HSE06 predicts that monoclinic ordered Ga0.5Al0.5N (Cm, no. 8) has a calculated band gap of 4.4 eV.